Within DFT-HSE06, the point defect Cu_Zn in sphalerite (zinc(II) sulfide) (net spin 1 μB at charge 0 and 0 μB at charge -1) (remark: such values missed their lab check) is found to have a reorganisation energy λ for q = 0, starting at the q = -1 equilibrium geometry of 0.26 eV, a S (q = 0, from the q = -1 geometry) of 12, an effective vibrational energy ħΩ of the charge 0 state along the 0/-1 configuration coordinate of 17 meV, a reorganisation energy λ for q = -1, starting at the q = 0 equilibrium geometry of 0.27 eV, a S (q = -1, from the q = 0 geometry) of 12 and an effective vibrational energy ħΩ of the charge -1 state along the 0/-1 configuration coordinate of 18 meV.

Within binary-encounter-Bethe (BEB) theory on G0W0 levels//ωB97X-D3(BJ), gaseous HfCl3(OMe) (name: trichloro(methoxo)hafnium) (remark: not checked against measurements) is found to have a total electron ionization (EI) cross-section maximum of 18.6 Å² and an energy of the electron-impact ionisation cross-section maximum of 73 eV.

Hf₀.₅Zr₀.₅O₂:(Y,V) in the polar Pca2₁ phase, on 9.38% and 9.38% of cation sites respectively (stress-free, one quasi-random Hf13Zr13Y3V3O64 cell, uniform polarization reversal through the tetragonal structure) was studied in DFT-PBEsol (remark: not checked against measurements; the polar phase is strongly distorted), where its transition-state energy for polarization switching, relative to the initial polar state equals 29.1 meV per formula unit, its total energy change on polarization reversal with the dopant configuration frozen equals 8.8 meV per formula unit and its P_s along c (ΔP/2) equals 37.8 μC/cm2.

Within r2SCAN + T-matrix, the point defect P_N in beta-trisilicon tetranitride (6h N site, charge +1, 1 unpaired electron) (remark: not checked against measurements; the defect's scattering is probably a little low; a charged defect's resonance can depend on the cell's size; leaves out scattering by the defect's spin or reorientation; this method makes the pure crystal's conductivity far too high) is found to have a lowest frequency of resonant phonon scattering, identified from phase shifts, sharp or broad of 3.0 THz.

The O_N–B_N pair in h-boron nitride [P6₃/mmc, No. 194] (at the measured lattice, charge +1, atom: B with 3 B at 1.59 to 1.61 Å, part of the defect) was studied in DFT-r2SCAN, where its net Bader charge on B in the ground state equals 0.69 e.

The point defect Ti_In in zinc blende indium monophosphide [F4̄3m, No. 216] (charge +1, atom: P with 1 Ti at 2.40 Å and 3 In at 2.61 Å, 2.4 Å from the defect) was studied in DFT-r2SCAN, where its net Bader charge on P in the ground state equals -0.98 e and its Bader charge difference Δq of P (defective minus pristine crystal) equals -0.16 e.

Within rev-vdW-DF2, the band of the symmetric Ru-C stretch of CH bonded to two C and Ru (2 modes per cell) at the reacting site after the step RuCp2 → Ru(C5H5)* + C5H5* on uncovered (0001) face of ruthenium (1.0 nm² cell) (remark: such values missed their lab check in r2SCAN+rVV10; the product may have lower forms) is found to have an intensity-weighted centroid of the harmonic frequencies of 303 cm⁻¹.

The Ti_Ga–C_O pair in β-gallia (charge 0, spin 1/2, on the Ga site with 6 O at a mean 2.00 Å and the O site with 3 Ga at a mean 1.87 Å, about Cs symmetry, nucleus: O with 3 Ga at 1.84 to 1.96 Å, 3.02 Å from the atom with the most spin) was studied in DFT-HSE06 (remark: this charge is never the stable one), where its local p-channel spin population (PAW-sphere projection) equals 0.017 electrons.

Within LAK with a full core hole on r2SCAN geometries, an O atom (of a hydroxyl; neighbours Ga at 1.85 Å (which has 4 O), In at 2.12 Å (6 O); H at 1.019 Å; 1.02 Å from the defect) at interstitial H (charge +1; as a hydroxyl; nearest metals Ga at 2.4 Å, Ga at 2.5 Å, In at 2.5 Å, Ga at 2.7 Å and Ga at 3.3 Å) in amorphous In-Ga-O with In:Ga = 1:5 (1 eV broadening, energy scale calibrated to ZnO's measured peak) (remark: such values missed their lab check; a learned potential made the glass) is found to have an oxygen K-edge XAS onset (0.25 Mb cross-section threshold) of 533.41 eV, an O K-edge XAS centroid (528–548 eV) of 539.78 eV, an O K-edge NEXAFS peak position (1st of 2) of 539.7 eV and an O K-edge absorption peak energy (2nd of 2 peaks) of 545.0 eV.

Within r2SCAN+rVV10//rev-vdW-DF2, surface decomposition of CH₃CHCHC(CH₃)O* to CH₃CCHC(CH₃)O* + H* on the Al termination of Ni₂Al₃(101̄1) (remark: the same calculation in rev-vdW-DF2 missed its lab check) is found to have a forward activation barrier from the adsorbed reactant of 1.66 eV and an E_TS relative to the gas-phase reactant of -1.75 eV.

*CHCHCCH → *C₂H₂ + *CHC on the Al-terminated (100) facet of NiAl was studied in optB88-vdW//rev-vdW-DF2 (remark: not checked against measurements), where its reaction energy at infinite separation of the adsorbed species equals 0.12 eV.

The band of the Hf-O stretch of O bonded to Hf and two W (mixed with the W-O stretch of O bonded to Hf and two W; one mode per cell) at the reacting site after the step HfCl4 → HfCl3* + Cl* on W(110), with half a layer of O in threefold hollows (2×1) (1.1 nm² cell) was studied in DFT-PBEsol (remark: not checked against measurements; the product may have lower forms), where its absolute IR intensity A per cell (E-field perpendicular to the surface) equals 30 km/mol.